## wurtzite GaN (space group #186), Cu_Ga defect, neutral defect with 2 unpaired electrons, directionally averaged
r²SCAN + T-matrix and Boltzmann transport results
remark: this method missed its lab check; leaves out scattering by the defect's spin or reorientation; rough, as its electronic state depends on the k-points
threshold defect concentration (lowering the lattice thermal conductivity at 300 K by 10%): 8e+18 cm⁻³
threshold defect concentration (lowering the lattice thermal conductivity at 300 K by 50%): 9.4e+19 cm⁻³